Calculated properties

When Ca1 Ni2 O8 V2 (I4_1cd) (temperature: 300) is calculated with Boltzmann equation in PET-OMat, on a structure that the potential relaxed and DFT didn't, the share of the lattice thermal conductivity that is tunnelling between modes at 300 K by the Boltzmann equation in a learned potential is 35.05 %, the share of the heat-carrying phonons' scattering that is by four-phonon collisions at 300 K by the Boltzmann equation in a learned potential is 11.7 %, the free path beyond which half of the heat is carried at 300 K by the Boltzmann equation in a learned potential is 22.0 nm, the lattice thermal conductivity along a at 300 K by the Boltzmann equation in a learned potential is 1.89 W/(m K), the lattice thermal conductivity along b at 300 K by the Boltzmann equation in a learned potential is 1.89 W/(m K) and the lattice thermal conductivity along c at 300 K by the Boltzmann equation in a learned potential is 1.73 W/(m K).